[harmonic transition-state theory on optB88-vdW//rev-vdW-DF2] cyclo[C(O)CH₂CH₂CHCHCH₂CH₂CH]_ads → cyclo[C(O)CH₂CH₂CCHCH₂CH₂CH]_ads + H_ads at the platinum (111) surface (remark: the same calculation in rev-vdW-DF2 missed its lab check on barriers): log10 of the forward rate constant in s⁻¹ (200 °C) = 6.1, log10 of the forward rate constant in s⁻¹ (300 °C) = 7.4, log10 of the forward rate constant in s⁻¹ (400 °C) = 8.3, log10 of the backward rate constant in s⁻¹ (300 °C, per site at unit coverages) = 6.7
[rev-vdW-DF2] W(C₆H₆)* → W* + C₆H₆* on the W(110) surface: W-C distance in the transition state (breaking bond) = 3.37 Å, magnitude of the transition state's imaginary frequency (rigid slab) = 63 cm-1, net Bader charge on the adsorbate in the transition state = -1.14 e, zero-point correction to the forward barrier = 0.03 eV
[harmonic transition-state theory on rev-vdW-DF2] reaction H₂* → 2 H* on Al/Sc-terminated Al₃Sc(111) precovered with 6.0 I per nm², simulation cell of 1.16 nm² in the surface plane (remark: this method missed its lab check on clean surfaces' barriers): log10 of the forward rate constant in s⁻¹ (200 °C) = 5.8, log10 of the forward rate constant in s⁻¹ (300 °C) = 6.4, log10 of the forward rate constant in s⁻¹ (400 °C) = 6.9, log10 of the backward rate constant in s⁻¹ (300 °C, per site at unit coverages) = 5.0, log10 of the reaction probability per collision from the gas (300 °C, if the layer doesn't block it) = -5.1
[LAK on r²SCAN geometries] non-crystalline In–Ga–Zn oxide with [In]:[Ga]:[Zn] = 1:3:6, Zn atom (bonded to 4 O; 3.58 Å from the defect) at interstitial H (charge -1; as H on metal; nearest metals Ga at 1.6 Å, Ga at 2.0 Å, Ga at 2.9 Å, In at 3.0 Å and Zn at 3.3 Å) (remark: such values missed their lab check; a learned potential made the glass; usually not the lowest form at this charge): quadrupole coupling C_Q of ⁶⁷Zn = 9.3 MHz
[r²SCAN with HSE06 band edges] YAG (yttrium aluminum garnet) in No. 230, substitutional cobalt impurity at the yttrium site (remark: a further charge may be stable; this method missed its lab check): lowest stable charge = -2 e
[r²SCAN+rVV10 with HSE06 band edges] rock salt lead(II) selenide, substitutional antimony impurity at the selenium site, best-case growth conditions for incorporation, μ_Sb = 0 eV and μ_Se = -1.26 eV with the elemental standard states as zero (remark: not checked against measurements): formation energy with Fermi level at valence band top (charge +1) = 1.35 eV, formation energy with Fermi level at valence band top (charge -1) = 0.81 eV, formation energy with Fermi level in mid gap = 0.45 eV
[PBEsol] (2×1)-reconstructed Si₀.₅Ge₀.₅(001) surface terminated with hydrogen except at the reaction site, band of the Si-Ge stretch of GeH3 bonded to Si (mixed with the motion of the slab's own bonds; 2 modes per cell) at the reacting site after the step Ge2H6(g) → GeH3* + GeH3* (at the two atoms of one dimer (bare Si and bare Si)), lateral cell size 2.5 nm² (remark: not checked against measurements; the product may have lower forms; rough, from few k-points): infrared intensity (per cell, summed over both in-plane directions) = 8.0 km/mol
[r2SCAN] alpha-germanium, fluorine interstitial defect complexed with a monovacancy, charge-state-specific ground-state geometry (remark: the spin is unsure): relaxation volume (charge -1, Fermi level at the valence band top) = -2.0 Å³, relaxation volume (charge -1, Fermi level at the conduction band bottom) = -9.4 Å³, slope of the formation energy with tensile biaxial strain in the (001) plane (charge -1, Fermi level at the valence band top, minimum over orientations) = 1 meV/%, slope of the formation energy with tensile biaxial strain in the (001) plane (charge -1, Fermi level at the valence band top, maximum over orientations) = 33 meV/%, slope of the formation energy with tensile strain under uniaxial stress along [110] (charge -1, Fermi level at the valence band top, minimum over orientations) = -34 meV/%, slope of the formation energy with tensile strain under uniaxial stress along [110] (charge -1, Fermi level at the valence band top, maximum over orientations) = 55 meV/%
[r2SCAN] wurtzite aluminum nitride, missing nitrogen atom complexed with a substitutional gallium impurity at the aluminum site, overall spin moment 0 μB when the defect charge is +1, 1 μB when it is 0 (remark: such barriers missed their lab check, and real ones can be far lower): Marcus capture barrier (electron capture at charge +1) = 0.13 eV, Marcus capture barrier (hole capture at charge 0) = 1.98 eV
[optB88-vdW//rev-vdW-DF2] the reaction Zr(CH3O)(MeCp)2(CH3)* + H* → Zr(CH3O)(MeCp)(CH3)* + MeCpH* on Si-terminated ZrSi2(021) (axes c < a < b), MeCpH: 1-methylcyclopentadiene (remark: the same calculation in rev-vdW-DF2 missed its lab check; the path may rise further; only an estimate, as no saddle converged): activation barrier from the separately adsorbed reactants = 2.23 eV
[HSE06] near-interface V_Ga, fully strained (pseudomorphic) In₀.₅Ga₀.₅As on InP(001), 2.3 Å deep in In₀.₅Ga₀.₅As, measured from interface 1, 4-fold coordinated by As (remark: one site in one model; a metastable level; the defect moves or rebonds away from this site; not converged with the cell's size; this method missed its lab check; includes rebonding): vertical level above valence band of In0.5Ga0.5As (charge -2 to -1) = 0.12 eV, relaxation energy after the vertical transition (charge -2 to -1) = 0.08 eV, mass-weighted displacement ΔQ between the charge states (-1/-2) = 17.3 amu^½ Å
[CCSD(T)//ωB97X-D3(BJ)] gas-phase ion-pair formation e⁻ + S(OiPr)2 → S(OiPr)⁻ + OiPr⁺ (rearranged) + e⁻ (remark: not checked against measurements): thermochemical threshold energy at 0 K = 6.83 eV
[PBEsol on HSE06 geometries] monoclinic zirconium dioxide in No. 14, substitutional fluorine impurity at the oxygen site complexed with a substitutional fluorine impurity at the oxygen site, charge +1, spin 1/2, on the O site with 3 Zr at a mean 2.09 Å and the O site with 3 Zr at a mean 2.09 Å, about C1 symmetry, nucleus: Zr with 5 O at 2.11 to 2.20 Å and 2 F at 2.21 Å, with the most spin (remark: not checked against measurements): quadrupole coupling eQVzz/h of ⁹¹Zr = -34.6 MHz
[HSE06] In vacancy near the interface of Al₂O₃ on an In-terminated InP(001) surface, 9.4 Å into the InP from interface 2, the lower cation-terminated (001) face of InP against Al2O3, at a site bonded to 4 P (remark: one site in one model; the defect moves or rebonds away from this site; this method missed its lab check): transition level above valence band of InP (+1/-3) = 1.10 eV, transition level below conduction band of InP (+1/-3) = 0.23 eV, transition level above valence band of amorphous Al2O3 (+1/-3) = 2.32 eV, transition level below conduction band of amorphous Al2O3 (+1/-3) = 3.12 eV
[r²SCAN+rVV10] one N2 molecule on free-standing graphene with a divacancy, saddle-point configuration for penetration (remark: bonds of the sheet break open; the gas bonds to the opening on its way, and may stay there; the molecule splits and forms again on the way; the molecule can also react with the sheet): distance of its centre of mass from the sheet's mid-plane = 1.81 Å, lateral distance of its centre of mass from the defect's centre = 0.47 Å, acute angle between the molecule's axis and the sheet's normal = 58 degrees, Bader charge of the molecule = -0.18 e, shortest distance from the molecule's N to the sheet's C = 1.91 Å, N-N bond length in the molecule = 1.135 Å
[HSE06] zinc blende gallium(III) phosphide, hydrogen interstitial defect complexed with a substitutional cadmium impurity at the gallium site, charge -1, spin 1/2, about C3v symmetry, nucleus: Ga with 4 P at 2.33 to 2.37 Å, 7.75 Å from the atom with the most spin, mean of 3 alike (remark: this charge is never the stable one): net spin on the atom (in its Voronoi cell) = 0.009 electrons, net s spin on the atom (in its PAW sphere) = 0.003 electrons, net p spin on the atom (in its PAW sphere) = 0.003 electrons, net d spin on the atom (in its PAW sphere) = 0.002 electrons
[r2SCAN] amorphous ternary oxide containing gallium and zinc in a mole ratio of 1 to 1, O atom (bonded to 2 Ga and 1 Zn; to 2 Ga and 2 Zn without the defect; 3.46 Å from the defect) at interstitial H (charge +1; as a hydroxyl; nearest metals Ga at 2.4 Å, Zn at 2.4 Å, Ga at 2.7 Å, Ga at 2.7 Å and Zn at 2.9 Å) (remark: such values missed their lab check; a learned potential made the glass; includes a lasting rearrangement of the glass): quadrupole coupling C_Q of ¹⁷O = 5.06 MHz, field-gradient asymmetry η = 0.86
[HSE06] h-boron nitride, missing boron atom complexed with a nitrogen-on-boron antisite defect, at the measured lattice, charge -2, spin 1/2, about C1 symmetry, nucleus: N with 1 N at 1.42 Å and 2 B at 1.46 to 1.52 Å, 1.42 Å from the atom with the most spin: net p spin on the atom (in its PAW sphere) = 0.005 electrons
[PBEsol on HSE06 geometries] wurtzite GaN in P63mc, Ru on Ga's site, charge 0, spin 1/2, about Cs symmetry, nucleus: Ga with 4 N at 1.91 to 1.95 Å, 3.25 Å from the atom with the most spin, mean of 2 alike: quadrupole coupling eQVzz/h of ⁶⁹Ga = -4.62 MHz, net spin on the atom (in its Voronoi cell) = 0.017 electrons
[ωB97M-V//ωB97X-D3(BJ)] gas-phase oxidative addition NbCp(CO)3 + SiH2Cl2 → Nb(SiH2Cl)CpCl(CO)3 (remark: this method missed its lab check on activation energies; part of the path wasn't followed, so the barrier may be higher): activation enthalpy at 298 K (from separated reactants, singlet path) = -18.5 kJ/mol
[r²SCAN+rVV10] one P atom on free-standing monolayer 1H-WS2 with two S vacancies, one in each face and as close as they can be (remark: r2SCAN+rVV10 missed the one such barrier measured; bonds of the sheet break open): energy relative to the free atom (at the transition state for passing through) = -2.00 eV, energy relative to an adatom on the pristine sheet (at the transition state for passing through) = -1.42 eV
[ωB97M-V//ωB97X-D3(BJ)] gas-phase reaction MoCp2 + cyclo[NHSiH2NHSiH2] → MoH(cyclo[NSiH2NHSiH2])Cp2, second reactant: a molecular model of a silazane ring of two Si; surface modeled: silicon nitride: Eckart tunneling factor at the highest transition state (100 °C, singlet path) = 2.7, Eckart tunneling factor at the highest transition state (200 °C, singlet path) = 1.8, Eckart tunneling factor at the highest transition state (300 °C, singlet path) = 1.5, Eckart tunneling factor at the highest transition state (400 °C, singlet path) = 1.3
[r²SCAN+rVV10] vitreous CaMgSi₂O₆, reaction Ca-O + HF → Ca-F + H-O of one molecule with one Ca-O bond, at one 2.29 Å bond picked for a low transition state, with the attacked Ca bonded to 7 O, and the leaving O to 1 Si, 1 Mg and 1 Ca at angles of 93° and 143° to the bond, in the product (remark: a learned potential made the glass; other bonds change too; the molecule falls apart with no barrier): distance from the attacked Ca to the leaving O = 4.06 Å, distance from the attacked Ca to the molecule's F = 2.42 Å, distance from the molecule's F to the transferred H = 1.45 Å, distance from the leaving O to the transferred H = 1.01 Å
[DD-RSH-CAM] zinc blende ZnSe in No. 216, substitutional palladium impurity at the zinc site: distance from the Pd atom to its nearest neighbour, Se (charge +1) = 2.47 Å, displacement of the Pd atom from the lattice site (charge +1) = 0.07 Å, distance from the Pd atom to its nearest neighbour, Se (charge 0) = 2.48 Å, displacement of the Pd atom from the lattice site (charge 0) = 0.23 Å, distance from the Pd atom to its nearest neighbour, Se (charge -1) = 2.49 Å, displacement of the Pd atom from the lattice site (charge -1) = 0.05 Å
[r2SCAN] amorphous-phase Ga₂O₃, 17 O atoms (those within 4 Å of the defect) at an O vacancy holding two H (charge 0; as two H on metals; the missing O was bonded to 3 Ga; nearest metals Ga at 1.7 Å, Ga at 2.1 Å, Ga at 2.9 Å, Ga at 3.2 Å and Ga at 3.5 Å) (remark: not checked against measurements; a learned potential made the glass): mean initial-state O 1s binding-energy shift (relative to the same atoms without the defect) = 0.00 eV
[rev-vdW-DF2] cyclo[CCHCHCHCH] adsorbed on Si-terminated NiSi2(111) precovered with 5.2 CH3 per nm², 1.15 nm² cell: net Bader charge on the adsorbate = -1.48 e, work function change on adsorption = -0.36 eV, highest harmonic wavenumber of the adsorbate = 3107 cm-1
[HISS] As dangling bond (backed by one As, one Ga and one In) with added O near the interface of Al₂O₃ on As-terminated In₀.₅Ga₀.₅As(001), top interface Al₂O₃/In₀.₅Ga₀.₅As(001) with As termination, no. 1, 0.9 Å on the In₀.₅Ga₀.₅As side (remark: one site in one model; shallow levels aren't counted; a lower structure may be missing; the passivant also bonds to other atoms; the passivant doesn't stay bonded at the defect; the defect moves or rebonds away from this site): stable charge with the Fermi level at the VBM of In0.5Ga0.5As = -1 e, stable charge with the Fermi level at the CBM of In0.5Ga0.5As = -3 e
[r²SCAN molecular dynamics] fluorinated monoclinic HfO2(001), with 7.6 bridging F per nm², then modified (added HF: 0.9 per nm²), recoil ejection of HfF from the surface, outward-normal kick to HfF (4× Hf-O, 2× Hf-F surface bonds, Hf at −1.74 Å relative to the highest atom), 1.06 nm² cell area, 0 K, one trajectory, 14.12 eV recoil, fragment comprising the kicked atoms and ligands that remained bound to them, less any that dissociated (remark: may be off, as the trajectory didn't conserve energy well): kinetic energy of the departing fragment along the normal (at 155.8 fs) = 1.90 eV, kinetic energy of the departing fragment along the normal (at 193.3 fs) = 2.04 eV, kinetic energy of the departing fragment along the normal (at 226.3 fs) = 2.36 eV, kinetic energy of the departing fragment along the normal (at 259.3 fs) = 2.27 eV, kinetic energy of the departing fragment along the normal (at 295.3 fs) = 1.71 eV, kinetic energy of the departing fragment along the normal (at 337.29 fs) = 1.19 eV
[r²SCAN on HSE06 geometries] zinc blende indium(III) phosphide in No. 216, phosphorus-on-indium antisite defect complexed with a phosphorus-on-indium antisite defect, charge -1, spin 1/2, about C1 symmetry, nucleus: In with 4 P at 2.55 to 2.58 Å, 3.83 Å from the atom with the most spin (remark: this charge is never the stable one): net spin on the atom (in its Voronoi cell) = 0.019 electrons
[harmonic transition-state theory on r²SCAN+rVV10//rev-vdW-DF2] reaction NH* → H* + N* on Al/Cu-terminated θ-CuAl2(101) (remark: the same calculation in rev-vdW-DF2 missed its lab check on barriers; the surface itself rearranges): log10 of the backward rate constant in s⁻¹ (300 °C, per site at unit coverages) = 0.5
[dielectric-dependent range-separated hybrid r²SCAN] OH on Se's site in free-standing monolayer GeSe (puckered) (remark: such values missed their lab check): transition level above valence band (+1/-1) = 1.17 eV, transition level below conduction band (+1/-1) = 1.48 eV, transition level relative to the vacuum level (+1/-1) = -4.34 eV
[PBEsol] Ruddlesden-Popper phase Sr₄Ti₃O₁₀ with 2 Zr substituted for Ti in a cell of 2 formula units, lowest-energy arrangement found, stress-free relaxation, SG P21/c, a ≤ b per the ideal Ruddlesden-Popper cell, single domain at 0 K with strain fixed (remark: the same calculation in r2SCAN+rVV10 missed its lab check; the Ruddlesden-Popper cell can't hold tilts that may lower it; functionals disagree over twofold along one direction): lowest principal static permittivity = 28.2, middle principal static permittivity = 71.6, highest principal static permittivity = 87.4